DFT-LDA predicts that the (110) surface of Mg₂NbPd₃ in P4/mmm, #123 (8.2 Å slab) has a density of states within about 0.2 eV of the Fermi level of 0.602 states/eV per atom. DFT-LDA gives the (100) surface of FeCo3 in I4/mmm (5.2 Å film) a density of states within about 0.2 eV of the Fermi level of 1.246 states/eV per atom, a spin polarisation near the Fermi level of -61.89 % and a largest spin moment on one atom of 2.705 μB. GGA-PBEsol predicts that CeIr2Sn2 in P4/nmm has a density of states within about 0.2 eV of the Fermi level of 1.519 states/eV per atom, a spin polarisation near the Fermi level of 59.59 % and a largest spin moment on one atom of 0.650 μB. DFT-LDA gives a two-dimensional (2D) nanosheet of 1T-TaTe₂ in P3̄m1, #164 (layer count 2) a density of states within about 0.2 eV of the Fermi level of 0.611 states/eV per atom. OFR2 predicts that C₃PZr₄ in R3̄m, #166 has a density of states within about 0.2 eV of the Fermi level of 0.165 states/eV per atom. r²SCAN+rVV10 gives the (101) surface of AsCoNb₄ in P4/mcc, #124 (5.9 Å slab) a density of states within about 0.2 eV of the Fermi level of 0.837 states/eV per atom. r²SCAN predicts that the (112̄0) surface of Mo₂NiRu₃ in P3m1, #156 (8.1 Å slab) has a density of states within about 0.2 eV of the Fermi level of 1.113 states/eV per atom. r²SCAN predicts that the (101̄0) surface of Ir₂Rh in P3̄m1, #164 (9.3 Å slab) has a density of states within about 0.2 eV of the Fermi level of 1.209 states/eV per atom. MS1 predicts that the (010) surface of CaPtSi in P2₁/c, #14 (11.5 Å slab) has a density of states within about 0.2 eV of the Fermi level of 0.356 states/eV per atom. r²SCAN+rVV10 gives a two-dimensional (2D) nanosheet of FMnSe in P3m1, #156 (layer count 2) a density of states within about 0.2 eV of the Fermi level of 0.314 states/eV per atom, a spin polarisation near the Fermi level of 99.99 % and a largest spin moment on one atom of 4.006 μB. GGA-PBEsol predicts that the (101̄1) surface of Co₆Nb₂Ta₅ in R3̄m, #166 (8.4 Å slab) has a density of states within about 0.2 eV of the Fermi level of 1.298 states/eV per atom. HSE predicts that the (100) surface of Ge₃Nb₄W in I4/mcm, #140 (10.0 Å slab) has a density of states within about 0.2 eV of the Fermi level of 0.487 states/eV per atom. r²SCAN predicts that the (001) surface of C₃MoTi₂ in Pnma, #62 (9.1 Å slab) has a density of states within about 0.2 eV of the Fermi level of 0.374 states/eV per atom. v2-sregTM predicts that the (001) surface of AgInSn3 in C2/m (17.4 Å film) has a density of states within about 0.2 eV of the Fermi level of 0.470 states/eV per atom. r²SCAN+SOC gives the (110) surface of ScZrIrAg in F-43m (9.3 Å film) a density of states within about 0.2 eV of the Fermi level of 0.780 states/eV per atom. DFT-LDA gives the (11-20) surface of BaGa2Ge2 in P-3m1 (10.8 Å film) a density of states within about 0.2 eV of the Fermi level of 0.115 states/eV per atom. r²SCAN+SOC gives the (101) surface of Ir3Si in I4/mcm (4.4 Å film) a density of states within about 0.2 eV of the Fermi level of 1.021 states/eV per atom. HSE predicts that the (101̄0) surface of In₂La₃Zn in P3̄m1, #164 (4.7 Å slab) has a density of states within about 0.2 eV of the Fermi level of 0.815 states/eV per atom. HSE gives the (11-20) surface of Ba2PtGa in R3m (6.7 Å film) a density of states within about 0.2 eV of the Fermi level of 0.841 states/eV per atom. MVS gives the (112̄0) surface of CaCu₃ in R3̄m, #166 (4.1 Å slab) (remark: doubtful) a density of states within about 0.2 eV of the Fermi level of 0.344 states/eV per atom. HSE predicts that the (001) surface of IrMoTi₃ in Cmcm, #63 (8.8 Å slab) has a density of states within about 0.2 eV of the Fermi level of 0.614 states/eV per atom. GGA-PBEsol predicts that a (100) thin film of AuCu₂In₄ (≈11-Å-thick layer, indices in the ordered crystal's lattice basis) (remark: doubtful) has a density of states within about 0.2 eV of the Fermi level of 0.434 states/eV per atom. r²SCAN gives PdAuNiSn2 in P3m1 a density of states within about 0.2 eV of the Fermi level of 0.355 states/eV per atom. WC gives the (100) surface of Ga₂NbTa₂ in P4/mbm, #127 (10.3 Å slab) a density of states within about 0.2 eV of the Fermi level of 0.704 states/eV per atom. HISS predicts that the (110) surface of AuMoV₂ in P4/mmm, #123 (8.8 Å slab) has a density of states within about 0.2 eV of the Fermi level of 0.630 states/eV per atom. r²SCAN+D3(BJ) predicts that a two-dimensional (2D) nanosheet of S₃Se₅Sn₂V₂ in Cm, #8 (1-layer-thick film) has a density of states within about 0.2 eV of the Fermi level of 0.269 states/eV per atom, a spin polarisation near the Fermi level of 56.55 % and a largest spin moment on one atom of 1.228 μB. GGA-PBEsol predicts that the (010) surface of In₂Zn₄Zr₃ in C2/m, #12 (6.6 Å slab) has a density of states within about 0.2 eV of the Fermi level of 1.000 states/eV per atom. TASK gives the (110) surface of HfNbMnCo in F-43m (4.3 Å film) a density of states within about 0.2 eV of the Fermi level of 0.797 states/eV per atom, a spin polarisation near the Fermi level of -59.42 % and a largest spin moment on one atom of 3.695 μB. r²SCAN gives the (110) surface of CN₂Nb₃ in P2₁, #4 (8.8 Å slab) a density of states within about 0.2 eV of the Fermi level of 0.466 states/eV per atom. GGA-PBEsol predicts that the (110) surface of TaTi₈ in I4/mmm, #139 (12.2 Å slab) has a density of states within about 0.2 eV of the Fermi level of 1.931 states/eV per atom. GGA-PBEsol gives a (010) thin film of Co₆TaTi₅ (~12 Å thick ({110} of the parent cubic lattice)) a density of states within about 0.2 eV of the Fermi level of 0.970 states/eV per atom, a spin polarisation near the Fermi level of 16.20 % and a largest spin moment on one atom of 0.740 μB. GGA-PBEsol gives the (100) surface of CoLa₄Te₂ in I4/mmm, #139 (7.3 Å slab) a density of states within about 0.2 eV of the Fermi level of 1.165 states/eV per atom.